Hf₀.₅Zr₀.₅O₂:Er (6.25 cat%) in the monoclinic P21/c phase with compensating V_O on 1.56% of sites, in-plane lattice fixed to the polar phase's (001) plane at -2% biaxial strain, most stable orientation of this phase, one Hf₁₅Zr₁₅Er₂O₆₃ special quasirandom structure; r2SCAN meta-GGA (remark: not checked against measurements); shortest lattice parameter of the pseudocubic cell 4.964 angstrom; intermediate pseudocubic lattice constant 5.171 angstrom; largest of the three pseudocubic cell lengths 5.408 angstrom
dissociative electron attachment to gas-phase AlH₂(AsH₃) yielding H⁻ and AlH(AsH₃); r2SCAN-D4//ωB97X-D3(BJ) (remark: not checked against measurements); E_th (thermochemical, 0 K) 1.89 eV
amorphous InGaZnO_x (In/Ga/Zn molar ratio 1/3/2), O atom (bonded to 1 In, 1 Ga and 2 Zn; 3.98 Å from the defect) at an O vacancy holding one H (charge +1; as H on metal; the missing O was bonded to 1 In and 2 Ga; nearest metals Ga at 1.9 Å, Ga at 1.9 Å, In at 2.7 Å, Zn at 3.4 Å and In at 3.5 Å); r2SCAN meta-GGA (remark: not checked against measurements; a learned potential made the glass; without the cell's charged background, about 0.2 eV higher per unit of positive charge; with the core hole its sign may differ); O 1s BE shift (initial state only) vs. mean O BE of the defect-free film -0.01 eV; initial-state contribution to the O 1s binding energy shift, referenced to the same atom with no defect present 0.07 eV
Si dangling bond (backed by two Si and one O) near the interface of SiO2 on Si(001) under 1.5% biaxial compression, 0.8 Å into the Si from interface 2, Fermi level at the VBM of Si, against H₂ molecules; r2SCAN meta-GGA (remark: one site in one model; not checked against measurements); ΔE_f (q = +1) from the H-terminated site 0.80 eV; ΔE_f (q = 0) from the H-terminated site 1.00 eV; ΔE_f (q = -1) from the H-terminated site 1.96 eV